F-for-O substitution in amorphous In-Zn oxide with 2 In to every 1 Zn, relative to half a molecule each of F<sub>2</sub> and O<sub>2</sub>, electron chemical potential at the CBM, O site with original nearest neighbours Zn at 2.07, 2.10 Å and In at 2.17, 2.32 Å; HSE06 (relaxed in HSE06) (remark: a learned potential made the glass; not checked against measurements; one site in one model); energy of formation for charge state +1 -1.76 eV
Cu<sub>2</sub>O(100) with 5.6 bridging OH/nm² (model of native copper oxide), reaction [C2H3O2]* + Ru(tmm)(CO)3 → [C2H3O2]Ru(tmm)(CO)2* + CO (Ru(tmm)(CO)3 = tricarbonyl(trimethylenemethane)ruthenium) at a full inhibitor layer of acetic acid (bound by AcOH + OH* → C2H3O2* + H2O; 5.6 per nm²), A = 1.43 nm² per cell; r²SCAN+rVV10 (remark: not checked against measurements; an unconfirmed saddle); apparent barrier (transition state vs. separated reactants) 1.51 eV; reaction barrier from the adsorbed state 1.98 eV